## ordered Sn0.5Ge0.5SSe, 2D slab
r2SCAN results
remark: doubtful
electron affinity (EA): 5.40 eV

## WTe2, 2D slab, -0.5% biaxial strain in its plane
optB86b-vdW results
electron affinity (EA): 3.65 eV

## ordered Sn3Mg0.5Zn0.5O4, 2D slab, +1% biaxial strain in its plane
r2SCAN results
remark: doubtful
electron affinity (EA): 2.05 eV

## NaSbBr4, 2D slab, on the lattice of AgSbBr4
PBEsol results
electron affinity (EA): 4.63 eV

## ordered Hf0.75Zr0.25Se1.75Te0.25, 2D slab, +4.8% biaxial strain in its plane
PBEsol results
electron affinity (EA): 4.96 eV

## WSe2, 2D slab
PBE0@PBE results
electron affinity (EA): 2.79 eV

## InS, 2D slab, -1% biaxial strain in its plane
r2SCAN results
electron affinity (EA): 3.59 eV

## Al6Se5S, 2D slab, +2% biaxial strain in its plane
HSEsol results
electron affinity (EA): 3.80 eV

## MoSSe, sheet, +0.75% uniaxial strain in its plane, at right angles to a shortest lattice vector
PBE results
remark: doubtful
electron affinity (EA): 4.48 eV

## BSb, 2D slab
PBEsol0 results
electron affinity (EA): 3.99 eV

## GeBi2S2Te2, 2D slab
PBE results
electron affinity (EA): 4.78 eV

## MoS2, 2D slab, on the lattice of MoSe2
PBE results
electron affinity (EA): 4.93 eV

## CaH2O2, 2D slab
PBEsol+D3(BJ) results
electron affinity (EA): 0.63 eV

## ordered MoSe0.5S1.5, 2D slab, -2.4% uniaxial strain along a shortest lattice vector
PBEsol results
remark: doubtful
electron affinity (EA): 3.78 eV

## MoSeTe, 2D slab
PBEsol results
remark: doubtful
electron affinity (EA): 4.66 eV

## Bi3SbS3Te3, 2D slab, +2% biaxial strain in its plane
HSE06@PBE results
remark: doubtful
electron affinity (EA): 5.00 eV

## LiO4I, sheet
PBE+D3(BJ) results
electron affinity (EA): 5.96 eV

## GeSb2Se4, 2D slab
rev-vdW-DF2 results
remark: doubtful
electron affinity (EA): 5.76 eV

## PtSnSe4, 2D slab, +1% biaxial strain in its plane
r2SCAN results
electron affinity (EA): 4.75 eV

## Bi2OTe2, 2D slab
PBE results
electron affinity (EA): 4.51 eV

## ordered In0.5Ga0.5S, 2D slab
PBE results
remark: doubtful
electron affinity (EA): 4.70 eV

## Bi2S3, sheet
r2SCAN results
electron affinity (EA): 5.25 eV

## H2CdO2, 2D slab, +1% biaxial strain in its plane
PBEsol+SOC results
electron affinity (EA): 2.14 eV

## HfSTe, 2D slab
r2SCAN results
remark: doubtful
electron affinity (EA): 5.24 eV

## SnSb2S2Te2, sheet, +2% biaxial strain in its plane
PBE results
remark: doubtful
electron affinity (EA): 4.90 eV

## ZrHf2S6, 2D slab, +2% biaxial strain in its plane
PBE results
electron affinity (EA): 5.11 eV

## BP, 2D slab
PBE+D3(BJ) results
electron affinity (EA): 4.21 eV

## SbAsSeTe2, sheet
PBEsol results
electron affinity (EA): 4.18 eV

## WS2, 2D slab
HSE06 results
electron affinity (EA): 3.80 eV

## SnHfSe4, 2D slab
HSE06 results
remark: doubtful: the step to a band edge, which was taken from another method's bands, may not hold here
electron affinity (EA): 6.13 eV

## MnPO3, 2D slab
WC results
remark: not the ground state
electron affinity (EA): 5.40 eV

## Mg2GeBr6, 2D slab, on the lattice of Mg2SnBr6
PBEsol results
electron affinity (EA): 3.56 eV